Relaxed structures from a DFT study of Nb on Si's site at the Si core of the basal 30° Shockley partial in SiC (P63mc)

They can include metastable forms and reference structures, such as a clean host or a free molecule. Learned potentials proposed many of the starting structures, and made any amorphous part.

The defect in the perfect supercell (C448NbSi447, net moment 1 μB), relaxed in r2SCAN:
896
Lattice="18.6574 -20.1532 -1.5388 18.6574 20.1532 1.5388 0 0 12.3107" pbc="T T T"
Si 17.766 -17.624 0
C 17.768 -15.731 0
Si 15.991 -15.112 0
Si 21.325 -15.111 0
C 15.991 -13.224 0
C 21.323 -13.223 0
Si 14.215 -12.595 0
Si 19.546 -12.593 0
Si 24.877 -12.594 0
C 14.215 -10.7 0
C 19.546 -10.699 0
C 24.876 -10.7 0
Si 10.662 -10.078 0
Si 15.992 -10.076 0
Si 21.323 -10.076 0
Si 26.652 -10.078 0
C 10.664 -8.19 0
C 15.993 -8.188 0
C 21.322 -8.188 0
C 26.652 -8.189 0
Si 7.112 -7.56 -0.001
Si 12.44 -7.558 0
Si 17.77 -7.557 0
Si 23.099 -7.557 0
Si 28.428 -7.559 0
C 7.117 -5.666 -0.001
C 12.442 -5.664 0
C 17.77 -5.663 0
C 23.099 -5.663 0
C 28.427 -5.664 0
Si 5.343 -5.041 -0.002
Si 10.666 -5.04 0
Si 15.994 -5.039 0
Si 21.322 -5.039 0
Si 26.651 -5.04 0
Si 31.979 -5.041 0
C 5.37 -3.152 -0.014
C 10.669 -3.151 -0.001
C 15.995 -3.151 0
C 21.322 -3.151 0
C 26.649 -3.151 0
C 31.974 -3.152 -0.001
Si 3.602 -2.522 -0.016
Si 8.894 -2.52 -0.002
Si 14.219 -2.52 0
Si 19.546 -2.52 0
Si 24.874 -2.52 0
Si 30.2 -2.52 0
C 3.568 -0.621 -0.001
C 8.89 -0.625 -0.001
C 14.218 -0.625 0
C 19.546 -0.625 0
C 24.875 -0.625 0
C 30.204 -0.625 0
C 35.541 -0.622 -0.002
Si 10.666 -0.001 0
Si 15.994 -0.002 0
Si 21.323 -0.001 0
Si 26.651 -0.001 0
Si 31.981 -0.001 0
C 18.563 16.935 1.411
Si 20.435 -17.624 1.541
C 15.103 -15.738 1.539
C 20.435 -15.731 1.54
Si 18.656 -15.111 1.54
C 13.326 -13.227 1.539
C 18.657 -13.223 1.539
C 23.989 -13.224 1.54
Si 16.88 -12.593 1.539
Si 22.212 -12.593 1.539
C 11.55 -10.702 1.539
C 16.88 -10.699 1.539
C 22.211 -10.699 1.539
Si 13.327 -10.077 1.539
Si 18.657 -10.076 1.539
Si 23.988 -10.077 1.539
C 7.999 -8.191 1.539
C 13.328 -8.189 1.539
C 18.658 -8.188 1.539
C 23.987 -8.188 1.539
C 29.316 -8.19 1.539
Si 9.776 -7.559 1.539
Si 15.105 -7.558 1.539
Si 20.434 -7.557 1.539
Si 25.763 -7.558 1.539
C 9.779 -5.664 1.539
C 15.106 -5.663 1.539
C 20.434 -5.663 1.539
C 25.763 -5.663 1.539
C 31.091 -5.665 1.539
Si 8.004 -5.041 1.539
Si 13.33 -5.04 1.539
Si 18.658 -5.039 1.539
Si 23.986 -5.039 1.539
Si 29.315 -5.04 1.539
C 8.01 -3.152 1.539
C 13.331 -3.151 1.539
C 18.658 -3.151 1.539
C 23.986 -3.151 1.539
C 29.313 -3.151 1.539
Si 6.238 -2.519 1.539
Si 11.555 -2.52 1.539
Si 16.882 -2.52 1.539
Si 22.21 -2.52 1.539
Si 27.537 -2.52 1.539
Si 32.862 -2.52 1.539
C 6.228 -0.624 1.539
C 11.554 -0.625 1.539
C 16.882 -0.625 1.539
C 22.211 -0.625 1.539
C 27.539 -0.625 1.539
C 32.87 -0.625 1.539
C 0.907 -0.448 1.539
Si 2.699 0.042 1.539
Si 8.003 0 1.539
Si 13.33 -0.002 1.539
Si 18.658 -0.002 1.539
Si 23.987 -0.001 1.539
Si 29.316 -0.001 1.539
Si 34.649 -0.001 1.539
C 2.683 1.92 1.539
C 8.001 1.889 1.539
C 13.329 1.887 1.539
C 18.658 1.887 1.539
C 23.988 1.887 1.539
C 29.317 1.888 1.539
C 34.649 1.889 1.539
Si 4.456 2.535 1.539
Si 9.777 2.519 1.539
Si 15.105 2.517 1.539
Si 20.435 2.518 1.539
Si 25.764 2.518 1.539
Si 31.094 2.519 1.539
C 4.449 4.425 1.539
C 9.775 4.413 1.539
C 15.104 4.412 1.539
C 20.435 4.412 1.539
C 25.765 4.413 1.539
C 31.095 4.414 1.539
Si 7.998 5.038 1.539
Si 13.327 5.035 1.539
Si 18.658 5.035 1.539
Si 23.988 5.036 1.539
Si 29.318 5.037 1.539
C 7.997 6.927 1.539
C 13.326 6.923 1.539
C 18.657 6.923 1.539
C 23.989 6.925 1.539
C 29.319 6.926 1.539
Si 11.549 7.556 1.539
Si 16.88 7.553 1.539
Si 22.212 7.555 1.539
Si 27.542 7.556 1.539
C 16.88 9.448 1.539
C 22.212 9.45 1.539
C 11.548 9.45 1.539
C 27.543 9.451 1.539
Si 13.325 10.073 1.539
Si 18.657 10.07 1.538
Si 23.99 10.072 1.538
C 13.323 11.962 1.539
C 18.655 11.959 1.537
C 23.992 11.96 1.537
Si 15.1 12.591 1.538
Si 20.435 12.59 1.538
C 15.099 14.487 1.538
C 20.434 14.488 1.539
Si 18.64 15.075 1.514
Si 16.839 17.631 1.511
Si 18.66 -20.12 1.556
C 18.649 -18.237 1.552
Si 17.763 -17.619 3.085
C 17.766 -15.729 3.082
Si 15.989 -15.111 3.079
Si 21.323 -15.112 3.078
C 15.991 -13.224 3.078
C 21.323 -13.224 3.078
Si 14.214 -12.594 3.078
Si 19.546 -12.593 3.078
Si 24.877 -12.594 3.078
C 14.215 -10.7 3.078
C 19.546 -10.699 3.078
C 24.876 -10.7 3.078
Si 10.662 -10.078 3.078
Si 15.992 -10.077 3.078
Si 21.323 -10.076 3.078
Si 26.653 -10.078 3.078
C 10.664 -8.19 3.078
C 15.993 -8.188 3.078
C 21.322 -8.188 3.078
C 26.652 -8.189 3.078
Si 7.112 -7.56 3.078
Si 12.44 -7.558 3.078
Si 17.77 -7.557 3.078
Si 23.099 -7.557 3.078
Si 28.428 -7.559 3.078
C 7.117 -5.666 3.079
C 12.442 -5.664 3.078
C 17.77 -5.663 3.078
C 23.099 -5.663 3.078
C 28.427 -5.664 3.078
Si 5.343 -5.041 3.08
Si 10.666 -5.04 3.078
Si 15.994 -5.039 3.078
Si 21.322 -5.039 3.078
Si 26.651 -5.04 3.078
Si 31.979 -5.041 3.078
C 5.37 -3.152 3.092
C 10.669 -3.151 3.078
C 15.995 -3.151 3.078
C 21.322 -3.151 3.078
C 26.649 -3.151 3.078
C 31.974 -3.152 3.079
Si 3.601 -2.522 3.094
Si 8.894 -2.52 3.079
Si 14.219 -2.52 3.078
Si 19.546 -2.52 3.078
Si 24.874 -2.52 3.078
Si 30.2 -2.52 3.078
C 3.568 -0.621 3.079
C 8.89 -0.625 3.078
C 14.218 -0.625 3.078
C 19.546 -0.625 3.078
C 24.875 -0.625 3.078
C 30.204 -0.625 3.078
C 35.54 -0.622 3.08
Si 5.343 0.002 3.08
Si 10.666 -0.001 3.078
Si 15.994 -0.002 3.078
Si 21.323 -0.001 3.078
Si 26.651 -0.001 3.078
Si 31.981 -0.001 3.078
C 5.337 1.892 3.078
C 10.665 1.887 3.078
C 15.994 1.887 3.078
C 21.323 1.887 3.078
C 26.652 1.888 3.078
C 31.983 1.888 3.078
Si 7.113 2.521 3.079
Si 12.441 2.518 3.078
Si 17.77 2.517 3.078
Si 23.1 2.518 3.078
Si 28.429 2.519 3.078
Si 33.76 2.52 3.078
C 7.111 4.416 3.078
C 12.439 4.412 3.078
C 17.77 4.412 3.078
C 23.1 4.413 3.078
C 28.43 4.413 3.078
Si 5.334 5.042 3.079
Si 10.663 5.037 3.078
Si 15.992 5.035 3.078
Si 21.323 5.036 3.078
Si 26.653 5.037 3.078
Si 31.983 5.038 3.078
C 10.661 6.925 3.078
C 15.992 6.923 3.078
C 21.323 6.924 3.078
C 26.654 6.925 3.078
Si 8.885 7.557 3.078
Si 14.214 7.554 3.078
Si 19.546 7.554 3.078
Si 24.877 7.556 3.078
Si 30.207 7.557 3.078
C 14.213 9.449 3.078
C 19.546 9.449 3.078
C 24.878 9.45 3.078
C 8.883 9.452 3.078
Si 10.66 10.075 3.078
Si 15.99 10.07 3.078
Si 21.324 10.072 3.078
Si 26.655 10.074 3.078
C 15.988 11.959 3.078
C 21.325 11.962 3.078
Si 12.435 12.594 3.078
Si 17.764 12.586 3.078
Si 23.108 12.585 3.078
C 17.764 14.48 3.078
C 23.119 14.474 3.078
Si 15.987 15.111 3.078
Si 21.346 15.094 3.078
C 15.982 17.003 3.078
C 21.487 16.965 3.077
Nb 19.539 17.649 3.077
C 18.656 -18.263 4.617
Si 20.434 -17.633 4.617
C 15.101 -15.738 4.617
C 20.434 -15.738 4.616
Si 18.657 -15.111 4.618
C 13.326 -13.226 4.617
C 18.658 -13.223 4.618
C 23.988 -13.226 4.617
Si 16.88 -12.594 4.617
Si 22.212 -12.594 4.617
C 11.55 -10.702 4.617
C 16.881 -10.7 4.617
C 22.211 -10.7 4.617
Si 13.327 -10.077 4.617
Si 18.658 -10.076 4.617
Si 23.988 -10.077 4.617
C 7.999 -8.19 4.617
C 13.328 -8.189 4.617
C 18.658 -8.188 4.617
C 23.987 -8.188 4.617
C 29.316 -8.19 4.617
Si 9.776 -7.559 4.617
Si 15.105 -7.558 4.617
Si 20.434 -7.557 4.617
Si 25.763 -7.558 4.617
C 9.779 -5.664 4.618
C 15.106 -5.663 4.617
C 20.434 -5.663 4.617
C 25.762 -5.663 4.616
C 31.09 -5.665 4.617
Si 8.004 -5.04 4.618
Si 13.33 -5.04 4.617
Si 18.658 -5.039 4.617
Si 23.986 -5.039 4.616
Si 29.314 -5.04 4.617
C 8.013 -3.151 4.622
C 13.331 -3.151 4.617
C 18.659 -3.151 4.617
C 23.986 -3.151 4.616
C 29.312 -3.151 4.617
Si 6.241 -2.519 4.625
Si 11.556 -2.52 4.617
Si 16.883 -2.52 4.617
Si 22.21 -2.52 4.616
Si 27.537 -2.52 4.617
Si 32.85 -2.521 4.625
C 0.889 -0.627 4.619
C 6.229 -0.623 4.62
C 11.554 -0.625 4.617
C 16.882 -0.625 4.617
C 22.21 -0.625 4.616
C 27.539 -0.625 4.616
C 32.868 -0.625 4.618
Si 2.67 -0.001 4.616
Si 8.004 0 4.618
Si 13.33 -0.002 4.617
Si 18.658 -0.002 4.617
Si 23.987 -0.001 4.616
Si 29.315 -0.001 4.617
Si 34.646 0.001 4.619
C 2.666 1.889 4.616
C 8.001 1.889 4.617
C 13.329 1.887 4.617
C 18.658 1.887 4.617
C 23.987 1.887 4.616
C 29.317 1.888 4.617
C 34.646 1.891 4.619
Si 4.444 2.521 4.616
Si 9.777 2.519 4.617
Si 15.105 2.517 4.617
Si 20.435 2.518 4.616
Si 25.764 2.518 4.616
Si 31.094 2.519 4.617
C 4.443 4.416 4.616
C 9.775 4.413 4.617
C 15.104 4.412 4.617
C 20.435 4.412 4.617
C 25.765 4.413 4.617
C 31.095 4.414 4.617
Si 7.998 5.038 4.617
Si 13.328 5.035 4.617
Si 18.658 5.035 4.617
Si 23.988 5.036 4.617
Si 29.318 5.037 4.617
C 7.997 6.927 4.617
C 13.326 6.924 4.617
C 18.657 6.923 4.616
C 23.989 6.925 4.617
C 29.319 6.926 4.617
Si 11.549 7.556 4.617
Si 16.88 7.553 4.617
Si 22.212 7.555 4.617
Si 27.542 7.556 4.617
C 16.88 9.448 4.617
C 22.212 9.45 4.617
C 11.548 9.45 4.617
C 27.543 9.451 4.617
Si 13.325 10.073 4.617
Si 18.657 10.07 4.617
Si 23.99 10.072 4.618
C 13.323 11.962 4.617
C 18.655 11.959 4.619
C 23.992 11.96 4.619
Si 15.1 12.591 4.617
Si 20.435 12.59 4.617
C 15.099 14.487 4.617
C 20.434 14.488 4.616
Si 18.64 15.075 4.641
Si 16.839 17.631 4.645
C 18.563 16.936 4.744
Si 17.767 -17.632 6.155
C 17.768 -15.737 6.155
Si 15.991 -15.114 6.155
Si 21.323 -15.114 6.155
C 15.992 -13.226 6.155
C 21.323 -13.226 6.155
Si 14.215 -12.595 6.155
Si 19.547 -12.593 6.155
Si 24.877 -12.596 6.155
C 14.216 -10.701 6.155
C 19.546 -10.699 6.155
C 24.876 -10.701 6.155
Si 10.662 -10.078 6.156
Si 15.992 -10.077 6.155
Si 21.323 -10.076 6.155
Si 26.652 -10.078 6.155
C 10.664 -8.19 6.156
C 15.993 -8.188 6.155
C 21.323 -8.188 6.155
C 26.651 -8.189 6.155
Si 7.11 -7.558 6.155
Si 12.44 -7.558 6.156
Si 17.77 -7.557 6.155
Si 23.099 -7.557 6.155
Si 28.427 -7.559 6.155
C 7.111 -5.663 6.155
C 12.442 -5.664 6.156
C 17.77 -5.663 6.155
C 23.099 -5.663 6.155
C 28.425 -5.664 6.155
Si 5.333 -5.039 6.155
Si 10.666 -5.04 6.156
Si 15.994 -5.039 6.155
Si 21.322 -5.039 6.155
Si 26.65 -5.04 6.155
Si 31.974 -5.042 6.157
C 10.67 -3.151 6.157
C 15.995 -3.151 6.155
C 21.322 -3.15 6.155
C 26.648 -3.151 6.155
C 31.966 -3.153 6.161
C 5.336 -3.15 6.156
Si 3.558 -2.519 6.157
Si 8.896 -2.52 6.158
Si 14.219 -2.52 6.155
Si 19.546 -2.52 6.155
Si 24.873 -2.52 6.155
Si 30.195 -2.52 6.158
C 3.558 -0.624 6.156
C 8.891 -0.625 6.157
C 14.218 -0.625 6.155
C 19.546 -0.625 6.155
C 24.874 -0.625 6.155
C 30.202 -0.625 6.156
C 35.535 -0.626 6.156
Si -0.002 0 6.157
Si 5.335 0 6.156
Si 10.667 -0.001 6.156
Si 15.994 -0.002 6.155
Si 21.323 -0.001 6.155
Si 26.651 -0.001 6.155
Si 31.979 -0.001 6.156
C 5.333 1.889 6.155
C 10.665 1.887 6.156
C 15.994 1.887 6.155
C 21.323 1.887 6.155
C 26.652 1.888 6.155
C 31.981 1.888 6.156
Si 7.11 2.519 6.155
Si 12.441 2.518 6.156
Si 17.77 2.517 6.155
Si 23.1 2.518 6.155
Si 28.429 2.519 6.155
Si 33.757 2.52 6.156
C 7.109 4.414 6.155
C 12.44 4.412 6.156
C 17.77 4.412 6.155
C 23.1 4.413 6.155
C 28.43 4.413 6.155
Si 5.332 5.038 6.155
Si 10.663 5.037 6.156
Si 15.993 5.035 6.155
Si 21.323 5.036 6.155
Si 26.653 5.037 6.155
Si 31.982 5.038 6.156
C 10.661 6.925 6.155
C 15.992 6.923 6.155
C 21.323 6.924 6.155
C 26.654 6.925 6.155
Si 8.885 7.557 6.156
Si 14.214 7.553 6.155
Si 19.546 7.554 6.155
Si 24.877 7.555 6.156
Si 30.207 7.557 6.156
C 14.212 9.447 6.155
C 19.546 9.448 6.155
C 24.878 9.45 6.156
C 8.883 9.451 6.155
Si 10.66 10.074 6.155
Si 15.988 10.068 6.156
Si 21.323 10.073 6.155
Si 26.655 10.074 6.156
C 15.985 11.954 6.156
C 21.324 11.962 6.156
Si 12.435 12.593 6.155
Si 17.761 12.576 6.163
Si 23.101 12.594 6.155
C 17.752 14.459 6.174
C 23.102 14.49 6.154
Si 15.98 15.106 6.162
Si 21.323 15.114 6.155
C 15.956 16.997 6.175
C 21.324 17.004 6.154
Si 19.536 17.627 6.182
C 18.656 -18.263 7.694
Si 20.434 -17.633 7.694
C 15.101 -15.738 7.694
C 20.434 -15.738 7.694
Si 18.657 -15.111 7.692
C 13.326 -13.226 7.694
C 18.658 -13.223 7.693
C 23.988 -13.226 7.694
Si 16.88 -12.594 7.694
Si 22.212 -12.594 7.694
C 11.551 -10.702 7.694
C 16.881 -10.7 7.694
C 22.211 -10.7 7.694
Si 13.327 -10.077 7.694
Si 18.658 -10.076 7.694
Si 23.988 -10.077 7.694
C 7.998 -8.189 7.694
C 13.328 -8.189 7.694
C 18.658 -8.188 7.694
C 23.987 -8.188 7.694
C 29.315 -8.191 7.694
Si 9.775 -7.558 7.694
Si 15.105 -7.558 7.694
Si 20.434 -7.557 7.694
Si 25.763 -7.558 7.694
C 9.776 -5.663 7.694
C 15.107 -5.663 7.694
C 20.435 -5.663 7.694
C 25.763 -5.663 7.694
C 31.087 -5.667 7.694
Si 8 -5.039 7.694
Si 13.331 -5.04 7.694
Si 18.658 -5.039 7.694
Si 23.986 -5.039 7.694
Si 29.311 -5.041 7.694
C 8.002 -3.15 7.694
C 13.333 -3.151 7.694
C 18.659 -3.151 7.694
C 23.986 -3.151 7.694
C 29.306 -3.152 7.694
Si 6.225 -2.519 7.694
Si 11.558 -2.52 7.694
Si 16.883 -2.52 7.694
Si 22.21 -2.52 7.694
Si 27.534 -2.52 7.694
Si 32.861 -2.522 7.694
C 0.889 -0.625 7.694
C 6.224 -0.624 7.694
C 11.555 -0.625 7.694
C 16.882 -0.625 7.694
C 22.21 -0.625 7.694
C 27.538 -0.625 7.694
C 32.868 -0.626 7.694
Si 2.667 -0.001 7.694
Si 8.001 -0.001 7.694
Si 13.331 -0.002 7.694
Si 18.659 -0.002 7.694
Si 23.987 -0.001 7.694
Si 29.314 -0.001 7.694
Si 34.646 -0.001 7.694
C 2.666 1.888 7.694
C 7.999 1.888 7.694
C 13.329 1.887 7.694
C 18.658 1.887 7.694
C 23.988 1.887 7.694
C 29.316 1.888 7.694
C 34.647 1.888 7.694
Si 4.443 2.519 7.694
Si 9.776 2.519 7.694
Si 15.106 2.518 7.694
Si 20.435 2.518 7.694
Si 25.764 2.518 7.694
Si 31.092 2.519 7.694
C 4.443 4.414 7.694
C 9.774 4.413 7.694
C 15.104 4.412 7.694
C 20.435 4.412 7.694
C 25.765 4.413 7.694
C 31.094 4.414 7.694
Si 7.997 5.037 7.694
Si 13.328 5.035 7.694
Si 18.658 5.035 7.694
Si 23.988 5.036 7.694
Si 29.317 5.037 7.694
C 7.996 6.926 7.694
C 13.326 6.923 7.694
C 18.658 6.923 7.694
C 23.988 6.925 7.694
C 29.319 6.926 7.694
Si 11.549 7.555 7.694
Si 16.88 7.553 7.694
Si 22.212 7.555 7.694
Si 27.542 7.557 7.694
C 11.548 9.45 7.694
C 16.88 9.447 7.694
C 22.212 9.45 7.694
C 27.543 9.451 7.695
Si 13.324 10.072 7.694
Si 18.658 10.068 7.696
Si 23.989 10.075 7.694
C 13.322 11.96 7.695
C 18.658 11.954 7.697
C 23.989 11.964 7.694
Si 15.098 12.589 7.695
Si 20.433 12.592 7.694
C 15.093 14.483 7.697
C 20.432 14.488 7.694
Si 18.651 15.105 7.698
C 18.65 16.996 7.711
Si 16.87 17.63 7.698
Si 17.763 -17.62 9.226
C 17.766 -15.729 9.229
Si 15.989 -15.111 9.232
Si 21.323 -15.112 9.232
C 15.991 -13.224 9.233
C 21.323 -13.224 9.232
Si 14.214 -12.594 9.233
Si 19.546 -12.593 9.233
Si 24.877 -12.594 9.232
C 14.215 -10.7 9.233
C 19.546 -10.699 9.233
C 24.876 -10.7 9.233
Si 10.662 -10.078 9.233
Si 15.992 -10.076 9.233
Si 21.323 -10.076 9.233
Si 26.652 -10.078 9.233
C 10.664 -8.19 9.233
C 15.993 -8.188 9.233
C 21.322 -8.188 9.233
C 26.651 -8.189 9.233
Si 7.11 -7.558 9.233
Si 12.44 -7.558 9.233
Si 17.77 -7.557 9.233
Si 23.099 -7.557 9.233
Si 28.427 -7.559 9.233
C 7.111 -5.663 9.233
C 12.442 -5.664 9.233
C 17.77 -5.663 9.233
C 23.099 -5.663 9.233
C 28.426 -5.664 9.234
Si 5.333 -5.039 9.233
Si 10.666 -5.04 9.232
Si 15.994 -5.039 9.233
Si 21.322 -5.039 9.233
Si 26.65 -5.04 9.233
Si 31.974 -5.042 9.231
C 10.67 -3.151 9.231
C 15.995 -3.151 9.233
C 21.322 -3.151 9.233
C 26.648 -3.151 9.234
C 31.966 -3.153 9.228
C 5.336 -3.15 9.232
Si 3.558 -2.519 9.231
Si 8.896 -2.52 9.23
Si 14.219 -2.52 9.233
Si 19.546 -2.52 9.233
Si 24.873 -2.52 9.233
Si 30.195 -2.52 9.231
C 3.558 -0.624 9.232
C 8.891 -0.625 9.232
C 14.218 -0.625 9.233
C 19.546 -0.625 9.233
C 24.874 -0.625 9.233
C 30.202 -0.625 9.233
C 35.535 -0.626 9.232
Si -0.002 0 9.231
Si 5.335 0 9.232
Si 10.667 -0.001 9.232
Si 15.994 -0.002 9.233
Si 21.323 -0.001 9.233
Si 26.651 -0.001 9.233
Si 31.979 -0.001 9.232
C 5.333 1.889 9.233
C 10.665 1.887 9.233
C 15.994 1.887 9.233
C 21.323 1.887 9.233
C 26.652 1.888 9.233
C 31.981 1.888 9.232
Si 7.11 2.519 9.233
Si 12.441 2.518 9.233
Si 17.77 2.517 9.233
Si 23.1 2.518 9.233
Si 28.428 2.519 9.233
Si 33.757 2.52 9.232
C 7.109 4.414 9.233
C 12.439 4.412 9.233
C 17.77 4.412 9.233
C 23.1 4.412 9.233
C 28.43 4.413 9.233
Si 5.332 5.038 9.233
Si 10.663 5.037 9.233
Si 15.993 5.035 9.233
Si 21.323 5.035 9.233
Si 26.653 5.037 9.233
Si 31.982 5.038 9.233
C 10.661 6.925 9.233
C 15.992 6.923 9.233
C 21.324 6.923 9.233
C 26.654 6.925 9.233
Si 8.884 7.557 9.233
Si 14.214 7.554 9.233
Si 19.547 7.552 9.233
Si 24.877 7.556 9.233
Si 30.207 7.557 9.233
C 14.213 9.448 9.233
C 19.547 9.445 9.233
C 8.883 9.451 9.233
C 24.877 9.451 9.233
Si 10.659 10.074 9.233
Si 15.991 10.07 9.233
Si 21.323 10.073 9.233
Si 26.654 10.075 9.233
C 15.989 11.958 9.233
C 21.323 11.962 9.233
Si 12.433 12.592 9.233
Si 17.766 12.587 9.233
Si 23.1 12.595 9.233
C 17.762 14.481 9.233
C 23.1 14.49 9.233
Si 15.984 15.108 9.233
Si 21.322 15.112 9.233
C 15.981 16.998 9.233
C 21.323 17.002 9.233
Si 19.544 17.631 9.233
Si 18.66 -20.121 10.755
C 18.649 -18.237 10.759
Si 20.435 -17.624 10.77
C 15.103 -15.738 10.772
C 20.435 -15.731 10.771
Si 18.656 -15.111 10.77
C 13.326 -13.227 10.772
C 18.657 -13.223 10.772
C 23.989 -13.224 10.771
Si 16.88 -12.593 10.772
Si 22.212 -12.593 10.771
C 11.55 -10.702 10.772
C 16.881 -10.699 10.772
C 22.211 -10.699 10.772
Si 13.327 -10.077 10.772
Si 18.657 -10.076 10.772
Si 23.988 -10.077 10.772
C 7.999 -8.19 10.771
C 13.328 -8.189 10.772
C 18.658 -8.188 10.772
C 23.987 -8.188 10.772
C 29.316 -8.19 10.772
Si 9.776 -7.559 10.771
Si 15.105 -7.558 10.772
Si 20.434 -7.557 10.772
Si 25.763 -7.558 10.772
C 9.779 -5.664 10.771
C 15.106 -5.663 10.772
C 20.435 -5.663 10.772
C 25.762 -5.663 10.772
C 31.09 -5.665 10.772
Si 8.004 -5.04 10.77
Si 13.33 -5.04 10.772
Si 18.658 -5.039 10.772
Si 23.986 -5.039 10.772
Si 29.314 -5.04 10.772
C 8.013 -3.151 10.766
C 13.331 -3.151 10.772
C 18.659 -3.151 10.772
C 23.986 -3.151 10.772
C 29.312 -3.151 10.772
Si 6.241 -2.519 10.763
Si 11.556 -2.52 10.771
Si 16.883 -2.52 10.772
Si 22.21 -2.52 10.772
Si 27.537 -2.52 10.772
Si 32.85 -2.521 10.763
C 0.889 -0.627 10.77
C 6.229 -0.623 10.769
C 11.554 -0.625 10.772
C 16.882 -0.625 10.772
C 22.21 -0.625 10.772
C 27.539 -0.625 10.772
C 32.868 -0.625 10.771
Si 2.67 -0.001 10.773
Si 8.004 0 10.77
Si 13.33 -0.002 10.772
Si 18.658 -0.002 10.772
Si 23.987 -0.001 10.772
Si 29.315 -0.001 10.772
Si 34.646 0.001 10.77
C 2.666 1.889 10.773
C 8.001 1.889 10.771
C 13.329 1.887 10.772
C 18.658 1.887 10.772
C 23.988 1.887 10.772
C 29.317 1.888 10.772
C 34.646 1.891 10.77
Si 4.445 2.521 10.772
Si 9.777 2.519 10.771
Si 15.105 2.517 10.772
Si 20.435 2.518 10.772
Si 25.764 2.518 10.772
Si 31.094 2.519 10.772
C 4.443 4.416 10.772
C 9.775 4.413 10.772
C 15.104 4.412 10.772
C 20.435 4.412 10.772
C 25.765 4.413 10.772
C 31.095 4.414 10.772
Si 7.998 5.038 10.771
Si 13.327 5.035 10.772
Si 18.658 5.035 10.772
Si 23.988 5.036 10.772
Si 29.318 5.037 10.772
C 7.996 6.926 10.772
C 13.326 6.923 10.772
C 18.658 6.923 10.772
C 23.989 6.925 10.772
C 29.319 6.926 10.772
Si 11.549 7.555 10.772
Si 16.88 7.553 10.772
Si 22.212 7.555 10.772
Si 27.542 7.556 10.772
C 11.548 9.45 10.772
C 16.88 9.447 10.772
C 22.212 9.45 10.772
C 27.543 9.451 10.772
Si 13.324 10.072 10.772
Si 18.658 10.068 10.77
Si 23.989 10.075 10.772
C 13.322 11.96 10.771
C 18.658 11.954 10.769
C 23.989 11.964 10.772
Si 15.098 12.589 10.771
Si 20.433 12.591 10.772
C 15.093 14.483 10.769
C 20.432 14.488 10.773
Si 18.651 15.105 10.768
C 18.65 16.996 10.755
Si 16.87 17.63 10.768
Si 5.343 0.002 12.309
C 5.337 1.892 12.31
C 10.665 1.887 12.311
C 15.994 1.886 12.311
C 21.323 1.887 12.311
C 26.652 1.887 12.311
C 31.983 1.888 12.311
Si 7.113 2.521 12.31
Si 12.441 2.518 12.311
Si 17.77 2.517 12.311
Si 23.1 2.518 12.311
Si 28.429 2.519 12.311
Si 33.76 2.52 12.31
C 7.111 4.416 12.31
C 12.439 4.412 12.311
C 17.77 4.412 12.311
C 23.1 4.413 12.311
C 28.43 4.413 12.311
Si 5.334 5.042 12.309
Si 10.663 5.037 12.311
Si 15.992 5.035 12.311
Si 21.323 5.036 12.311
Si 26.653 5.037 12.311
Si 31.983 5.038 12.311
C 10.661 6.925 12.311
C 15.992 6.923 12.311
C 21.323 6.924 12.311
C 26.654 6.925 12.311
Si 8.884 7.557 12.311
Si 14.214 7.553 12.311
Si 19.546 7.554 12.311
Si 24.877 7.555 12.31
Si 30.207 7.557 12.311
C 14.212 9.447 12.311
C 19.546 9.448 12.311
C 24.878 9.45 12.31
C 8.883 9.451 12.311
Si 10.66 10.074 12.311
Si 15.988 10.068 12.31
Si 21.323 10.073 12.31
Si 26.655 10.074 12.31
C 15.985 11.954 12.31
C 21.324 11.962 12.31
Si 12.435 12.593 12.311
Si 17.761 12.576 12.302
Si 23.101 12.594 12.311
C 17.752 14.459 12.292
C 23.102 14.49 12.312
Si 15.98 15.106 12.304
Si 21.323 15.114 12.311
C 15.956 16.997 12.292
C 21.324 17.004 12.312
Si 19.536 17.627 12.284
